DFT results

Cu2Si (P-62m), neutral Si vacancy (site 2 of 2), 27-atom cell, Si-rich | SevenNet-0 (machine-learned potential) | ΔEf -0.1 eV
HgZn₃S₃Se (R3m), neutral missing Se atom, 32-atom supercell, referenced to the pure elements | SevenNet-l3i5 (machine-learned potential) | ΔEf 2.1 eV
HfNi₃Ge₂ (P6₃/mmc), neutral Hf-on-Ni antisite (14-fold site), 36-atom supercell, referenced to the pure elements | PET-OMat-S (machine-learned potential) | ΔEf 0.2 eV
Ni₆AlTe₂ (Cm), neutral Te self-interstitial, 36-atom supercell, referenced to the pure elements | DFT-PBEsol | ΔEf 2.2 eV
ordered Sc₀.₅Al₀.₅N (Pm), neutral missing Al atom (site 4 of 4), 32-atom supercell, referenced to the pure elements | SevenNet-l3i5+D3(BJ) (machine-learned potential) | ΔEf 8.3 eV
W3MoSi8 (P4/mmm), neutral Si vacancy (site 3 of 4), 48-atom cell, from the pure elements | DFT-r2SCAN | ΔEf 2.6 eV
In7GaSe8 (P3m1), neutral In-on-Se antisite (site 7 of 8), 48-atom cell, from the pure elements | DFT (LDA) (remark: doubtful: it includes the strain energy of another functional's geometry) | ΔEf 2.7 eV
CrVO4-type AlPO₄, neutral missing O atom (3-fold site), 48-atom supercell, referenced to the pure elements | SevenNet-l3i5+D3(BJ) (machine-learned potential) | ΔEf 5.4 eV
CoPdZn₆ (P4/mmm), neutral missing Pd atom, 32-atom supercell, referenced to the pure elements | DFT-PBEsol | ΔEf 1.7 eV
La₁₀In₃Sb₃ (P6̄2m), neutral missing In atom, 32-atom supercell, referenced to the pure elements | PET-OMat-S (machine-learned potential) | ΔEf 1.9 eV
CdCrF₆ (R3̄), neutral interstitial H atom, 32-atom supercell, referenced to the pure elements | DFT-r2SCAN (remark: doubtful) | ΔEf -1.4 eV
Sc₂Pt₄AlSi₃ (P4̄m2), neutral Sc self-interstitial, 40-atom supercell, referenced to the pure elements | MS-PBEl (remark: doubtful: it includes the strain energy of another functional's geometry) | ΔEf 2.8 eV
V₁₂NiSi₃ (Pmmm), neutral missing Si atom (site 2 of 2), 32-atom supercell, referenced to the pure elements | DFT-PBEsol | ΔEf 4.8 eV
antiperovskite La₃InN (Pm3̄m), neutral missing La atom, 40-atom supercell, referenced to the pure elements | DFT-PBEsol (remark: doubtful) | ΔEf 2.4 eV
Ti₄NbNi₃Ge₄ (Pm), neutral missing Ni atom (3-fold site), 24-atom supercell, referenced to the pure elements | r2SCAN+rVV10 | ΔEf 1.9 eV
Hf2IrAl3 (R-3m), neutral Al-on-Hf antisite, 24-atom cell, from the pure elements | PET-OMAD-S (machine-learned potential) | ΔEf 0.8 eV
Ni₅InTe (P4/mmm), neutral missing In atom, 28-atom supercell, referenced to the pure elements | DFT (LDA) (remark: doubtful: it includes the strain energy of another functional's geometry) | ΔEf 3.1 eV
ScAuGa (P6̄m2), neutral Au-on-Sc antisite (site 2 of 2), 36-atom supercell, referenced to the pure elements | rev-vdW-DF2 (remark: doubtful: it includes the strain energy of another functional's geometry) | ΔEf 2.1 eV
Hf₆C₃N₂O (P1̄), neutral missing N atom, 36-atom supercell, referenced to the pure elements | PET-OMat-S (machine-learned potential) | ΔEf 3.4 eV
MgLaCuZn (F4̄3m), neutral Cu-on-Mg antisite, 32-atom supercell, referenced to the pure elements | rMS-RPBEl (remark: doubtful: it includes the strain energy of another functional's geometry) | ΔEf 1.1 eV
Zr₂Al₂Si₂C₅ (R3̄m), neutral missing Al atom, 33-atom supercell, referenced to the pure elements | DFT (LDA) (remark: doubtful: it includes the strain energy of another functional's geometry) | ΔEf 4.4 eV
Ti₂MoCu (Fm3̄m), neutral Mo-on-Ti antisite, 32-atom supercell, referenced to the pure elements | DFT-PBEsol | ΔEf 0.8 eV
Pd₂AsSe (P2₁/c), neutral missing As atom, 32-atom supercell, referenced to the pure elements | PET-MAD-S 1.6 (machine-learned potential) | ΔEf 0.9 eV
Ga₄Al₆P₅Sb₅ (P1), neutral missing Sb atom (site 3 of 5), 40-atom supercell, referenced to the pure elements | DFT (LDA) (remark: doubtful: it includes the strain energy of another functional's geometry) | ΔEf 3.3 eV